Q: What does r²SCAN+rVV10 give for a freestanding HfO2 membrane with (111) faces and 4 cation layers, derived from the polar oIII polymorph (Pca2_1) (polar axis c, with 4 H2O taken up on each face and 1 × (H⁺ taken off on the positive face and H⁺ added on the negative face) per 45 Å² cell) (remark: not checked against measurements)?
A: The mean length of the bonds from OH to its 2 coordinating metal ions at the negative polar termination is 2.19 Å, the avg. Bader partial charge of OH (bound to 2 cations, negative polar surface) is -0.70 e, the mean Bader charge of H2O bound to no cations (at the polarization's negative face) is -0.02 e, the mean bond distance of H2O with 1 neighboring cation at the surface with negative polarization charge is 2.32 Å and the mean Bader charge on H2O bonded to 1 cation at the negative polar face is 0.01 e.